Calculated properties

At the r2SCAN meta-GGA level, Zr2NbH6 in Immm shows a density of 5.96 g/cm³, an energy above competing phases of 14 meV/atom, a cohesive energy of 4.03 eV/atom and a states at Fermi level of 0.36 per eV per atom. According to vdW-DF-cx, AsTe<sub>2</sub> in C2/m, no. 12 has a density of 6.47 g/cm³, an energy above competing phases of 47 meV/atom and a states at Fermi level of 0.42 per eV per atom. At the r2SCAN meta-GGA level, MnIrSi in Pnma, no. 62 shows a density of 10.71 g/cm³, an energy above competing phases of -124 meV/atom, a cohesive energy of 5.71 eV/atom and a states at Fermi level of 0.05 per eV per atom. According to r2SCAN+U, BaPr3Ni2O8 in Amm2 has a density of 7.14 g/cm³ and an energy above competing phases of 6 meV/atom. At the r2SCAN meta-GGA level, ScNi<sub>3</sub>Ge<sub>2</sub> in P6<sub>3</sub>/mmc, no. 194 shows a density of 7.33 g/cm³, an energy above competing phases of 40 meV/atom, a cohesive energy of 4.83 eV/atom and a states at Fermi level of 0.56 per eV per atom. At the r2SCAN+U+rVV10 level, CaCo<sub>4</sub>(TeO<sub>3</sub>)<sub>4</sub>Br<sub>2</sub> in C2/c, no. 15 shows a density of 5.05 g/cm³ and an energy above competing phases of -10 meV/atom. At the r2SCAN+rVV10 level, Cs<sub>2</sub>HgSiTe<sub>4</sub> in I-42m, no. 121 shows a density of 5.56 g/cm³, an energy above competing phases of 6 meV/atom and a cohesive energy of 2.82 eV/atom. At the r2SCAN meta-GGA level, ReMn<sub>2</sub>B in Cmcm, no. 63 shows a density of 11.63 g/cm³, an energy above competing phases of -2 meV/atom, a cohesive energy of 5.30 eV/atom and a states at Fermi level of 0.32 per eV per atom. At the r2SCAN+rVV10 level, Ga<sub>4</sub>Bi<sub>3</sub>As in P-43m, no. 215 shows a density of 7.00 g/cm³, an energy above competing phases of 47 meV/atom, a cohesive energy of 2.92 eV/atom and a states at Fermi level of 0.03 per eV per atom. At the r2SCAN meta-GGA level, ZrMn<sub>4</sub>P<sub>2</sub> in P4<sub>2</sub>/mnm, no. 136 shows a density of 6.71 g/cm³, an energy above competing phases of 39 meV/atom, a cohesive energy of 4.31 eV/atom and a states at Fermi level of 0.67 per eV per atom. At the r2SCAN meta-GGA level, NbGaGe in Fdd2 shows a density of 8.00 g/cm³, an energy above competing phases of 26 meV/atom, a cohesive energy of 4.72 eV/atom and a states at Fermi level of 0.30 per eV per atom. At the DFT (PBEsol) level, Nb2Se3 in P21/m shows a density of 7.19 g/cm³, an energy above competing phases of 21 meV/atom and a states at Fermi level of 0.41 per eV per atom. Measurements on it find a density of 7.012 g/cm³ (Mo2S3 type, X-ray density, X-ray diffraction). At the r2SCAN+rVV10 level, Ba2As2Se5 in P21 shows a density of 5.19 g/cm³, an energy above competing phases of -48 meV/atom and a cohesive energy of 3.90 eV/atom. According to r2SCAN meta-GGA, CaLaCoNbO<sub>6</sub> in P2<sub>1</sub>, no. 4 has a density of 5.74 g/cm³, an energy above competing phases of 8 meV/atom and a cohesive energy of 6.37 eV/atom. At the r2SCAN+rVV10 level, Rb<sub>2</sub>Th(AsO<sub>4</sub>)<sub>2</sub> in P2<sub>1</sub>/c, no. 14 shows a density of 5.55 g/cm³, an energy above competing phases of -33 meV/atom and a cohesive energy of 5.20 eV/atom. At the r2SCAN meta-GGA level, LaMn<sub>2</sub>GeN in Cmcm, no. 63 shows a density of 6.69 g/cm³, an energy above competing phases of -99 meV/atom and a cohesive energy of 4.70 eV/atom.